Task: estimate the r2SCAN+rVV10 result for the reaction Mg (adatom) + Ga (top layer) → Mg (top layer) + Ga (adatom) (an adatom's exchange into the top layer) on clean GaN(11-20) (1.14 nm² cell).
Answer: zero-point correction to the activation barrier -0.02 eV and zero-point correction to the reaction energy 0.01 eV

Q: What does hybrid DFT (HSE06) give for a nickel–zinc defect pair (Ni_i–Zn_Si) in Si (total magnetization (μB): 2 for q = 0, 1 for q = -1) (remark: the spin is unsure; such values missed their lab check)?
A: The emission width at 0 K (electron capture at charge 0) is 0.09 eV and the emission width at 0 K (hole capture at charge -1) is 0.10 eV.

Task: estimate the DD-RSH-CAM result for antimony incorporated on the gallium sublattice (Sb_Ga) in CuAu-ordered Ga0.5Al0.5As (ordered alloy).
Answer: emission width at 300 K (electron capture at charge +2) 0.27 eV

Q: What does a collision-limit estimate on ωB97M-V//PBE0-D3(BJ) give for the gas-phase reaction BH → B + H (remark: not checked against measurements)?
A: The log10 of an upper bound on the high-pressure rate constant in s⁻¹ (200 °C) is -22.6, the log10 of an upper bound on the high-pressure rate constant in s⁻¹ (300 °C) is -15.9 and the log10 of an upper bound on the high-pressure rate constant in s⁻¹ (400 °C) is -11.2.

Q: What does ωB97M-V//ωB97X-D3(BJ) give for the gas-phase dissociative electron attachment e⁻ + Ni(NMe2) → Ni + NMe2⁻ (remark: not checked against measurements; the double hybrid and the other functionals disagree)?
A: The thermochemical threshold energy at 0 K is 1.78 eV.

Task: estimate the RPBE ΔSCF on r2SCAN+rVV10 geometries result for a C atom (bonded to O, and to 2 Mo of the surface) of intact adsorbed CO on Mo(110), with half a layer of O in threefold hollows (2×1) (coverage 0.89 per nm²) (remark: not checked against measurements).
Answer: core-level C 1s binding-energy shift (relative to C bonded to O in gaseous CO, after adding the adsorbate-free surface's work function) -6.09 eV

Q: What does ωB97M-V/SMD//B3LYP-D4 give for the aqueous cleavage of the Si-P bond of SiH2(OH)-PH2 (a cluster model of phosphorus-doped silicon) by F⁻ (3 additional explicit H₂O, etchant at 1 mol L⁻¹, associative reaction path) (remark: this method missed its lab check)?
A: The Gibbs energy of the reactant complex relative to the separated reactants (25 °C) is 22.5 kJ/mol, the Gibbs energy of the first transition state relative to the separated reactants (Si-F forms, 25 °C) is 39.9 kJ/mol, the Gibbs energy of the first intermediate relative to the separated reactants (adduct, 25 °C) is 28.1 kJ/mol, the Gibbs energy of the second transition state relative to the separated reactants (Si-P breaks, 25 °C) is 41.4 kJ/mol, the Gibbs energy of the second intermediate relative to the separated reactants (with the bond broken and a new group on the center, 25 °C) is 29.2 kJ/mol and the Gibbs energy of the third transition state relative to the separated reactants (H transfer, 25 °C) is 31.6 kJ/mol.

Task: estimate the hybrid DFT (HSE06) result for substitutional Sn–S vacancy complex, with Sn at the Mo site, in freestanding monolayer 2H-MoS2 (remark: not checked against measurements).
Answer: formation energy when neutral (from α-Sn, bcc Mo and α-S) 7.41 eV

Q: What does r2SCAN+rVV10 give for a surface O atom (bonded to Si, and to Mo of the adsorbate; 0.1 Å above the adsorbate-free surface's top heavy atom) beside the adsorbed product of the step O-MoOCl3* + H2O → O-MoOCl2(OH)* + HCl (earlier: MoOCl4 binds at O-H and loses Cl as HCl) on α-cristobalite SiO2 (101) with silanol number αOH = 4.9 nm⁻² (single silanols) (θ = 0.61 nm⁻²) (remark: the product may have lower forms)?
A: The bond length O-Si is 1.63 Å and the bond length O-Mo (to the adsorbate) is 1.88 Å.

Q: What does RPBE//PBE0-D3(BJ) give for the gas-phase reaction Al(CH3CH(CH2)CH3)2(EtCp) → AlH(CH3CH(CH2)CH3)(EtCp) + CH3C(CH2)CH3 (remark: the same calculation in ωB97M-V missed its lab check on main-group barriers)?
A: The activation enthalpy at 298 K (one step) is 113.5 kJ/mol.

Q: What does optB88-vdW//rev-vdW-DF2 give for the CH3C(CH)C(CH2)(CH3)O* + O* → CH3C(C)C(CH2)(CH3)O* + OH* step on the (0001) surface of Ru (remark: not checked against measurements)?
A: The reaction energy (each species adsorbed separately) is 0.16 eV.

Task: estimate the PBE0-D3(BJ) result for the gas-phase reaction Zr(tBu)(OMe)3 → Zr(OMe)3 + tBu.
Answer: Zr-C distance to the leaving ligand in the reactant 2.249 Å, total Wiberg-Mayer bond order to the leaving ligand 0.76, relaxed force constant of the bond that breaks 169 N/m, Bader charge on the leaving ligand in the reactant -0.52 e and electronic dissociation energy to unrelaxed fragments 288 kJ/mol

Task: estimate the RPBE ΔSCF on r2SCAN+rVV10 geometries result for a surface Cu atom (bonded to 9 Cu, and to Ge of the adsorbate; level with the adsorbate-free surface's top heavy atom; one of 2 alike) beside reacted GeH4 (split into GeH3 (on Cu) and H (on Cu)) on bare (111)-oriented copper surface (θ = 1.14 nm⁻²) (remark: its lab check passed, but had no case like this; other products may be lower).
Answer: core-level Cu 2p3/2 binding energy (from the Fermi level, calibrated to one measured line) 932.72 eV and core-level Cu 2p3/2 binding-energy shift (relative to the substrate's own line) -0.09 eV

Q: What does PBEsol ΔSCF on r2SCAN geometries give for a phosphorus–carbon defect pair (P_Si–C_Si) in β-N4Si3 (charge -1, atom: C with 3 N at 1.51 to 1.53 Å and 1 Si at 1.95 Å, part of the defect) (remark: such values missed their lab check)?
A: The core-level C 1s binding-energy shift (relative to C on Si's site at charge 0) is -3.88 eV.

Task: estimate the r2SCAN-D4//ωB97X-D3(BJ) result for the gas-phase dissociation AlMe(SiH3) → AlMe + SiH3 (remark: not checked against measurements).
Answer: bond dissociation energy at 0 K 1.63 eV

Task: estimate the rev-vdW-DF2 result for adsorbed SiBr4 on Si-terminated TaSi2(10-12) (remark: this method missed its lab check).
Answer: adsorption energy (negative if bound) -0.52 eV and formation energy (against HBr(g), SiH4(g) and H2(g)) -3.51 eV